Simulation summary

crystal & space group & method & remark & result \\
\hline
YInW$_2$N$_6$ & C2/c, no. 15 & r2SCAN & - & density 7.49 g/cm3; formation energy ΔE$_{cp}$ relative to the most competing phases 47 meV per atom; cohesive energy E$_c$ 5.84 eV per atom \\
CaCu$_2$(BO$_3$)$_2$ & I$\bar{4}$2m, no. 121 & r2SCAN+U & - & maximum altermagnetic spin splitting 0.06 eV; average altermagnetic spin splitting 0.006 eV; E(lowest non-altermagnetic order) − E(lowest altermagnetic order) 0.1 meV per magnetic atom \\
BiAuO(SO4) & C2/c & r2SCAN+rVV10 & - & formation energy -1.14 eV per atom \\
Ti$_3$Fe$_3$Ir$_3$Ga$_2$Ge & Imm2, no. 44 & r2SCAN & the magnetic order is undecided & total magnetic moment per atom 0.04 Bohr magnetons per atom \\